r²SCAN run on Hf4Co7Ge6 (Im-3m) finished: magnetic moment = 0.06 μB per atom
GW (G0W0 from r2SCAN) run on cubic ordered ZnTe0.75Se0.25 (P-43m) finished: theoretical band gap = 2.38 eV
r²SCAN run on Na2PdIn8 (P4/mmm) finished: permittivity at 633 nm (ε1) = -28, permittivity at 633 nm (ε2) = 19
r²SCAN run on orthorhombic Ni14RuGe (Amm2) finished: magnetisation = 0.68 T, spin polarisation at Fermi level = -65 %
r2SCAN+U run on trigonal RbMnScF6 (P312) finished: magnetisation = 0.36 T
r²SCAN run on orthorhombic Y5Zr3 (Cmmm) finished: mean Bader basin volume (Y) = 22.8 Å³, mean Bader basin volume (Zr) = 38.1 Å³
r2SCAN shifted to the HSE06 gap run on SrCuScSe2S (Cmcm) finished: refractive index at 589 nm (along a) = 3.07, refractive index at 589 nm (along b) = 2.86, refractive index at 589 nm (along c) = 2.97
r2SCAN+rVV10 run on rhombohedral LiPbP (R-3m) finished: energy above hull = 0.0 meV/atom, cohesive energy = 3.17 eV/atom, density = 5.98 g/cm³, formation energy with spin-orbit coupling = -0.371 eV/atom
r2SCAN+rVV10 run on triclinic C36H36N2Si2 (P-1) finished: energy above hull = 209 meV/atom, cohesive energy = 5.02 eV/atom, density = 1.23 g/cm³
r2SCAN+rVV10 run on monoclinic GdCCl (C2/m) finished: band centre from the Fermi level (filled shells, Cl 3p) = -5.09 eV
r²SCAN run on orthorhombic ZrNb3C4 (Cmmm) finished: permittivity at 633 nm (ε1) = -0.25, permittivity at 633 nm (ε2) = 9.6
r²SCAN run on tetragonal Ni15Cu4Ge (P4/mmm) finished: states at the Fermi level = 0.74 per eV per atom
r2SCAN+U run on tetragonal Sr3CrSbO7 (I4mm) finished: electron density of states mass = 0.60 m_e, effective density of conduction states at 300 K = 1.2e+19 per cm³, distance to the next conduction band of its spin = 2.04 eV, hole mass = 3.3 m_e, hole density of states mass = 4.4 m_e, effective density of valence states at 300 K = 2.3e+20 per cm³
r²SCAN run on monoclinic Ba2IrAu (P2_1/m) finished: interband ε2 (0.5 eV) = 34, interband ε2 (0.75 eV) = 22, interband ε2 (1 eV) = 19, interband ε2 (1.25 eV) = 16, interband ε2 (1.5 eV) = 13, interband ε2 (2 eV) = 12
r2SCAN+U run on CrVO4-type TiPO4 finished: electron effective mass = 5.20 electron masses
r²SCAN run on tetragonal NiZr2N2 (I4/mmm) finished: quadrupole coupling size (Zr) = 15.8 MHz, highest NQR line (Zr) = 4.74 MHz, field gradient Vzz (N) = 2.39 ×10²¹ V/m², field gradient's asymmetry (N) = 0.00, quadrupole coupling size (N) = 1.18 MHz, highest NQR line (N) = 0.886 MHz
r²SCAN run on olivine-type NaHoGeO4 finished: mean Bader charge (Na) = 0.88 e, mean Bader charge (Ho) = 2.25 e, mean Bader charge (Ge) = 2.41 e, mean Bader charge (O) = -1.39 e
r²SCAN run on Ta4Mn3Fe (Pmmm) finished: magnetic moment = 0.10 μB per atom
r²SCAN run on hexagonal Zr2Ir3Al (P6_3/mmc) finished: mean Bader basin volume (Zr) = 13.5 Å³, mean Bader basin volume (Ir) = 22.3 Å³, mean Bader basin volume (Al) = 5.4 Å³
r²SCAN run on tetragonal Y2RuGaC (P4/mmm) finished: volume = 18.9 Å³ per atom
r²SCAN run on trigonal Nb3Fe8Rh (P3m1) finished: formation energy = -0.04 eV per atom
r²SCAN run on orthorhombic La3Mg2Ag (Cmmm) finished: plasma frequency = 2.78 eV, rms Fermi velocity = 3.52 ×10⁵ m/s, resistivity times mean free path = 25.3 ×10⁻¹⁶ Ω m², lowest plasma frequency = 2.62 eV, highest plasma frequency = 2.97 eV, resistivity times mean free path along best axis = 23.3 ×10⁻¹⁶ Ω m²
r2SCAN+U shifted to the HSE06 gap run on monoclinic Ba6Co6O16F (Cm) finished: theoretical onset above band gap = 0.20 eV, onset of direct absorption at 10 per μm = 2.90 eV, direct absorption at 589 nm = 0.56 per μm, efficiency of an ideal solar cell 0.5 μm thick by direct absorption = 14.3 %
HSE run on trigonal BaLaPuO6 (P-31c) finished: theoretical least direct gap = 3.26 eV